First-principles data

| crystal | space group | system | method | remark | bulk elastic modulus [GPa] |
|---|---|---|---|---|---|
| MgCuInTe₃ | Cm | - | DFT-r2SCAN | - | 44 |
| GeBr2 | P-3m1 | - | BEEF-vdW | - | 14 |
| LaMgBi₂ | I4/mmm | - | SevenNet-0 (machine-learned potential) | - | 40 |
| Ba₄RhAu | C2/m | - | DFT-PBEsol | - | 14 |
| LuCuO₃ | Pbcm | - | MACE-MPA-0 (machine-learned potential) | - | 147 |
| RbYBiH | R3m | cell parameters taken from RbInBiH | PET-OMAD-S (machine-learned potential) | - | 24 |
| BaCaPb | P4/nmm | - | PET-OMat-S (machine-learned potential) | - | 24 |
| Nb₂NiAl₃ | R3̄m | - | DFT (LDA) | - | 179 |
| LaTlSeTe | P6̄m2 | cell parameters taken from YTlSeTe | DFT-HSE06 | - | 48 |
| Cu₂In₃Bi | Fmm2 | - | DFT-HSE06 | - | 61 |
| HfCo₄Ge₃ | I4/mmm | - | PET-OMat-S (machine-learned potential) | - | 164 |
| KHgCl₃ | Pm3̄m | - | SevenNet-l3i5 (machine-learned potential) | - | 27 |
| Pd₅CuIn₄ | P4/mmm | - | PET-OMat-S (machine-learned potential) | - | 114 |
| Nb₃W₇ | C2/m | - | PET-MAD-S 1.6 (machine-learned potential) | - | 194 |
| Mg₃RuPd₂InPb₂ | Amm2 | - | DFT-r2SCAN | - | 87 |
| Ag7Tl | Fm-3m | - | DFT-PBEsol | - | 108 |
| CaSnAs₂O₈ | C2/m | - | DFT-PBEsol | - | 59 |
| TiMoCN | R3m | - | PET-MAD-S 1.6 (machine-learned potential) | - | 277 |
| Sr₄CaCd | P4/mmm | - | DFT-r2SCAN | - | 16 |
| Cu8Sn | I4/mmm | - | PET-OMat-S (machine-learned potential) | - | 126 |
| Ba₃Pb₂Ge₂ | Immm | - | PET-OMat-S (machine-learned potential) | - | 28 |
| AuCu3-type UPb3 | Pm-3m | - | CHGNet 0.3.0 (machine-learned potential) | not the ground state | 61 |
| CuInSbTe4 | Imma | - | DFT-r2SCAN | - | 50 |
| WCo5 | Cmmm | - | MACE-MPA-0 (machine-learned potential) | - | 223 |
| HfV₄Mo | Cmmm | cell parameters taken from TiV₄Mo | DFT-r2SCAN | - | 219 |
| Ti₃Fe₄Sn | P4/mmm | - | SevenNet-l3i5 (machine-learned potential) | - | 205 |
| HoFe₃Zn₂ | P6/mmm | - | PET-OMat-S (machine-learned potential) | - | 92 |
| SrMnSO₆ | P312 | - | SevenNet-l3i5 (machine-learned potential) | - | 100 |
| Ni4Cu5 | I4/mmm | - | DFT-r2SCAN | - | 183 |
| CuAlBr4 | I-4 | on the lattice of CuGaBr4 | AM05 | - | 7 |
| ordered Mg₀.₅Cd₀.₅Co | P4/mmm | - | MACE-MPA-0 (machine-learned potential) | not the ground state | 98 |
| Zr₃Pt₄As₄ | I4̄2m | cell parameters taken from Zr₃Pt₄Sb₄ | PET-OMat-S (machine-learned potential) | - | 72 |